Calculated properties

formula; space group; method; remark; E_f [eV/atom]
Ni2GeAl; P4/mmm; LDA; doubtful: it includes the strain energy of another functional's geometry; -0.40